Simulation summary

[HSE06 on r²SCAN geometries] low-density non-crystalline InGaZnO4 (mass density 5.24 g/cm³), O atom (bonded to 2 In and 1 Ga at 1.85 to 2.15 Å), defect-free, quenched sample 5 (remark: such values missed their lab check; a learned potential made the glass): nuclear quadrupole coupling constant C_Q of ¹⁷O = 3.60 MHz